Calculated properties

formula, case, functional, remark, result
"Si(100)-(2×1), with one OH and one H on each dimer, and every OH on the same side of the row", "reaction O-H* + SiH2Cl2 → O-SiH2Cl* + HCl (first ligand exchange), 1.18 nm² cell", transition-state theory on HSE06-D3(BJ)//r2SCAN+rVV10, r2SCAN+rVV10 missed its lab check on barriers, decadic logarithm of the unimolecular rate constant (s⁻¹) for reaction of the adsorbed complex at 300 °C 7.6; decadic logarithm of the unimolecular rate constant (s⁻¹) for reaction of the adsorbed complex at 400 °C 8.2
Si0.5Ge0.5(100)(2×1) with one H per dimer atom, "etch step (*Ge)2(*SiH)GeH + HF(g) + H2O(g) → (*Ge)2(*SiH)GeF + H2(g) + H2O(g) (HF replacing H, with H2O as the proton's relay), simulation cell with a 1.22 nm² cross-section parallel to the surface", transition-state theory on ωB97M-V//r2SCAN+rVV10 with a CCSD(T) cluster correction, r2SCAN+rVV10 missed its lab check on barriers; one random arrangement of the alloy, "common logarithm of the elementary-step rate constant in s⁻¹ at 25 °C, referenced to the adsorbed state -19.1; common logarithm of the elementary-step rate constant in s⁻¹ at 250 °C, referenced to the adsorbed state -5.5; common logarithm of the elementary-step rate constant in s⁻¹ at 600 °C, referenced to the adsorbed state 1.7"
amorphous SiO2 with 4.1 OH/nm², "reaction O-H* + (O)2InMe* → (O)3In* + CH4 (later ligand exchange; following O-H* + InMe3 → O-InMe2* + CH4 and then O-H* + O-InMe2* → (O)2InMe* + CH4; the grafted In is bonded to two O of the surface), cell cross-section 1.45 nm² parallel to the surface", transition-state theory on ωB97M-V//r2SCAN+rVV10, r2SCAN+rVV10 missed its lab check on barriers; may be largely strain; one patch of a glass that a learned potential made, "lg(k/s⁻¹), path start → TS, at 100 °C -6.9; lg(k/s⁻¹), path start → TS, at 200 °C -2.8; lg(k/s⁻¹), path start → TS, at 300 °C -0.2; lg(k/s⁻¹), path start → TS, at 400 °C 1.7"